Computed values

ωB97M-V//r2SCAN+rVV10 predicts that AlMe2Cl adsorbed on Si(100)-(2×1), with one NH2 and one H on each dimer, and every NH2 on the same side of the row (non-dissociative adsorption, θ = 0.85 nm⁻²) (remark: not checked against measurements) has an energy of adsorption from one-half of an isolated [(CH3)2AlCl]2 molecule of -0.98 eV.
ωB97M-V//r2SCAN+rVV10 predicts that AlMe2Cl adsorbed on hydroxylated MgO(111), with 13.1 bridging OH per nm² (non-dissociative adsorption, θ = 1.09 nm⁻²) (remark: not checked against measurements) has an energy of adsorption from one-half of an isolated [(CH3)2AlCl]2 molecule of -1.36 eV.
rev-vdW-DF2//r2SCAN+rVV10 gives AlMe3 adsorbed on bare amorphous Al2O3 (non-dissociative adsorption, θ = 0.90 nm⁻²) (remark: not checked against measurements; one small patch, and a learned potential made the glass; at best metastable, as a reacted form is lower in r2SCAN+rVV10) a ΔE_ads relative to ½ Al2(CH3)6(g) of -1.89 eV.
rev-vdW-DF2 on r2SCAN+rVV10 geometries predicts that an isolated H2O molecule on defect-free, free-standing hexagonal bilayer SiO2 (remark: r2SCAN+rVV10 missed its lab check on the few such cases measured) has a physisorption binding energy Eb (negative for a bound state) of -0.150 eV and an energy of the local minimum inside the opening referenced to the gas-phase species of -0.25 eV.
rev-vdW-DF2 gives H(ads) on the Pd (100) facet (H at its most stable site, 1.6 atoms/nm²) (remark: this method missed its lab check on pure metals) an adsorption energy per H atom with respect to H2 gas (negative when exothermic) of -0.47 eV.
ωB97M-V//r2SCAN+rVV10 predicts that AlMe3 adsorbed on GaN(0001), with NH2 on three in four of the top Ga atoms and NH3 on the rest (non-dissociative adsorption, θ = 0.95 nm⁻²) (remark: not checked against measurements; the slab has an unscreened polarization field) has a ΔE_ads relative to ½ Al2(CH3)6(g) of -0.65 eV.
RPBE-D3(0) on r2SCAN+rVV10 geometries gives one H2O molecule on free-standing monolayer h-BN with a divacancy (remark: r2SCAN+rVV10 missed its lab check on the few such cases measured; the molecule can also react with the sheet) a physisorption binding energy Eb (negative for a bound state) of -0.206 eV.
rev-vdW-DF2//r2SCAN+rVV10 gives the reaction Sb2(g) → Sb2* (adsorption of a growth species) on clean Ge(001) 2×1 (slab model with a 2.56 nm² lateral cell) (remark: not checked against measurements) an energy of the adsorbed system relative to the separated surface and adsorbate of -2.98 eV.
HSE06-D3(BJ) on r2SCAN+rVV10 geometries predicts that one H2O molecule on free-standing graphene with a six-atom hole (one ring) whose 6 rim atoms are replaced by O (remark: r2SCAN+rVV10 missed its lab check on the few such cases measured) has a physisorption binding energy Eb (negative for a bound state) of -0.270 eV.
r2SCAN+rVV10 on rescaled rev-vdW-DF2 geometries gives atomic Si on the stepped Ir(211) surface (Si at its most stable site, 1.4 atoms/nm²) (remark: the same calculation in rev-vdW-DF2 missed its lab check on pure metals) an adsorption energy (Si taken from solid Si, negative if exothermic) of -2.39 eV.
r2SCAN+rVV10 on rescaled rev-vdW-DF2 geometries predicts that atomic B on the Si-terminated TaSi2(10-12) surface (1.0 B atoms/nm², most stable site) (remark: the same calculation in rev-vdW-DF2 missed its lab check on pure metals) has an adsorption energy for BH3(g) + * → B* + 3/2 H2(g) (negative if exothermic) of -0.95 eV.
BEEF-vdW on rescaled rev-vdW-DF2 geometries gives S_ad on RuAl(100) (Al termination) (S at its most stable site, 1.4 atoms/nm²) (remark: the same calculation in rev-vdW-DF2 missed its lab check on pure metals) a formation energy of adsorbed S from H2S(g) with H2(g) as by-product (negative means exothermic) of -1.77 eV.
HSE06-D3(BJ) on r2SCAN+rVV10 geometries gives one He atom on free-standing graphene with a ten-atom hole (two fused rings) whose 8 rim atoms each carry one H (remark: r2SCAN+rVV10 missed its lab check on the few such cases measured) a physisorption binding energy Eb (negative for a bound state) of -0.023 eV.
BEEF-vdW on rescaled rev-vdW-DF2 geometries gives atomic B on the Pt(111) surface (2.1 B atoms/nm², most stable site) (remark: the same calculation in rev-vdW-DF2 missed its lab check on pure metals) an adsorption energy for BH3(g) + * → B* + 3/2 H2(g) (negative if exothermic) of -1.36 eV.
r2SCAN+rVV10 predicts that the reaction GaCl(g) → GaCl* (adsorption of a growth species) on bare GaAs(111)B-(2×2) (slab model with a 1.66 nm² lateral cell) (remark: not checked against measurements; a bond of the slab itself opens) has an energy of the adsorbed system relative to the separated surface and adsorbate of -1.16 eV.
r2SCAN+rVV10 predicts that AlMe3 adsorbed on Si0.5Ge0.5(100), with OH on each dimer's Si and H on its Ge, on alternate sides of the row (non-dissociative adsorption, θ = 0.82 nm⁻²) (remark: not checked against measurements; one random arrangement of the alloy; at best metastable, as a reacted form is lower in r2SCAN+rVV10) has a ΔE_ads relative to ½ Al2(CH3)6(g) of -0.86 eV.